r²SCAN+rVV10 run on F2Li11O12Ta3 (C2/m, #12) finished: average volume per atom = 8.9 Å³ per atom
r²SCAN run on Be4LaN4Na (P4/nbm, #125) finished: magnetic moment = 0.00 Bohr magnetons per atom
r²SCAN+rVV10 run on CoIrNa2S4 (001) surface (P2/m, #10), non-spin-polarized finished: surface energy γ = 0.81 J m-2
r²SCAN+rVV10 run on Al3BC (P63/mmc) finished: E_f = -0.19 eV atom⁻¹
VASP (PBEsol with hybrid band edges) run on Al-doped 4H-SiC (10^18.5 cm⁻³) grown at 1900 °C with an anion share of 1 finished: log10 of the hole concentration in cm⁻³ = 16.24, log₁₀(compensating charge density/cm⁻³) = 14.42, solute supersaturation Δμ = -1.10 eV
HSE06 run on ZnRh2O4 (Fd-3m) finished: theoretical minimum direct energy gap = 2.90 eV; vs expt.: band gap 2.1 eV (normal spinel, approximate value, ligand-field gap)
r²SCAN+rVV10 run on BaCN2 (I4/mcm) finished: magnetic moment = 0.00 Bohr magnetons per atom
Our DFT code (PBEsol) run on SiO2: α-quartz with 2 N, 1 P and 1 H added, and 1 O and 1 Si removed, in charge state +1, structure fe668b finished: ΔE vs. initial structure = -2.94 eV